compound; system; theory; remark; result
P63mc 4H-SiC with 2.78% P occupancy of the C sublattice (1.3×10²¹ cm⁻³); neutral dopant in a periodic supercell, hexagonal site with 4 Si neighbors, undoped r2SCAN lattice parameters, 3m site symmetry, without SOC; TASK on r2SCAN geometries; "the same calculation in HSE06 missed its lab check; another form is close in energy, and other methods may prefer it"; "m*e,opt of the undoped host in the RBA at matched carrier density 0.428 m_0; ħω_p (unscreened, undoped host in the RBA, equal electron density) 2.08 eV"
2H-MoS2 (P63/mmc) with P on 2.08% of the S sites (7.7×10²⁰ cm⁻³); bulk layered crystal, periodic array of neutral dopants, at the undoped r2SCAN+rVV10 lattice, no spin-orbit coupling; LAK on r2SCAN+rVV10 geometries; the same calculation in HSE06 missed its lab check; "optical effective mass m*_opt (undoped host, rigid bands, same hole concentration) 0.853 m_0; ħω_p (unscreened, undoped host in the RBA, equal hole density) 1.11 eV"
Sb-doped 3C-SiC (F-43m) with 3.7% of the C sites substituted (1.8×10²¹ cm⁻³); periodic charge-neutral doping, pristine r2SCAN lattice constants, SOC not included; TASK on r2SCAN geometries; the same calculation in HSE06 missed its lab check; "m*e,opt of the undoped host in the RBA at matched carrier density 0.356 m_0; ħω_p (unscreened, undoped host in the RBA, equal electron density) 2.63 eV"
Sb-doped Si (Fd-3m, 3.9×10²⁰ cm⁻³, 0.781 at.% substitutional Sb); periodic charge-neutral doping, pristine r2SCAN lattice constants, SOC not included; r2SCAN meta-GGA; the same calculation in HSE06 missed its lab check; "m*e,opt of the undoped host in the RBA at matched carrier density 0.337 m_0; ħω_p (unscreened, undoped host in the RBA, equal electron density) 1.26 eV"
Ge-site-doped SiGe (F-43m) with 3.7×10²⁰ Bi atoms per cm³ (1.56% of that sublattice); ordered alloy, neutral dopants in a periodic supercell, undoped r2SCAN lattice parameters, without SOC; r2SCAN meta-GGA; the same calculation in HSE06 missed its lab check; "m*e,opt of the undoped host in the RBA at matched carrier density 0.333 m_0; ħω_p (unscreened, undoped host in the RBA, equal electron density) 1.23 eV"
B-doped Si (Fd-3m, 7.7×10²⁰ cm⁻³, 1.56 at.% substitutional B); periodic charge-neutral doping, pristine r2SCAN lattice constants, SOC not included; LAK on r2SCAN geometries; the same calculation in HSE06 missed its lab check; "optical effective mass m*_opt (undoped host, rigid bands, same hole concentration) 0.380 m_0; ħω_p (unscreened, undoped host in the RBA, equal hole density) 1.68 eV"
hexagonal 2H-WS2 (P63/mmc) with S sites 2.08% occupied by As (7.7×10²⁰ dopants/cm³); layered bulk crystal, periodic neutral dopants, pristine r2SCAN+rVV10 cell, no SOC; r2SCAN on r2SCAN+rVV10 geometries; the same calculation in HSE06 missed its lab check; "optical effective mass m*_opt (undoped host, rigid bands, same hole concentration) 0.791 m_0; ħω_p (unscreened, undoped host in the RBA, equal hole density) 1.16 eV"
hexagonal 2H-WS2 (P63/mmc) with W sites 4.17% occupied by Nb (7.7×10²⁰ dopants/cm³); layered bulk crystal, periodic neutral dopants, pristine r2SCAN+rVV10 cell, no SOC; TASK on r2SCAN+rVV10 geometries; the same calculation in HSE06 missed its lab check; "optical effective mass m*_opt (undoped host, rigid bands, same hole concentration) 0.760 m_0; ħω_p (unscreened, undoped host in the RBA, equal hole density) 1.18 eV"
Si-site-doped SiGe (F-43m) with 8.7×10²⁰ Al atoms per cm³ (3.7% of that sublattice); ordered alloy, neutral dopants in a periodic supercell, undoped r2SCAN lattice parameters, without SOC; r2SCAN meta-GGA; the same calculation in HSE06 missed its lab check; "optical effective mass m*_opt (undoped host, rigid bands, same hole concentration) 0.325 m_0; ħω_p (unscreened, undoped host in the RBA, equal hole density) 1.92 eV"
Si3Ge (P-4m2) with P on 6.25% of the Ge sites (7.5×10²⁰ cm⁻³); ordered alloy, periodic array of neutral dopants, at the undoped r2SCAN lattice, no spin-orbit coupling; TASK on r2SCAN geometries; "the same calculation in HSE06 missed its lab check; the sampled k-points may miss some valleys"; "electron optical effective mass (undoped host, same electron concentration, jellium background) 0.432 m_0; unscreened free-carrier plasma energy of the undoped crystal with as many electrons and a uniform neutralising background 1.55 eV"
Si3Ge in the P-4m2 structure with phosphorus substituting for 12.5% of the germanium (1.5×10²¹ dopant atoms per cm³); ordered alloy, neutral dopants in a periodic supercell, undoped r2SCAN lattice parameters, without SOC; TASK on r2SCAN geometries; "the same calculation in HSE06 missed its lab check; the sampled k-points may miss some valleys"; "electron optical effective mass (undoped host, same electron concentration, jellium background) 0.450 m_0; unscreened free-carrier plasma energy of the undoped crystal with as many electrons and a uniform neutralising background 2.15 eV"
cubic SiC (3C, F-43m) doped with 7.6×10²⁰ cm⁻³ Sb (1.56% of the C sites); periodic charge-neutral doping, pristine r2SCAN lattice constants, SOC not included; LAK on r2SCAN geometries; the same calculation in HSE06 missed its lab check; "m*e,opt of the undoped host in the RBA at matched carrier density 0.352 m_0; ħω_p (unscreened, undoped host in the RBA, equal electron density) 1.72 eV"